Calculated properties

Hf₂Pt₂S₂Te₅Se [Cm, No. 8] by PBEsol -> average distance from the Hf site to the atoms in its nearest-neighbour shell 2.390 Å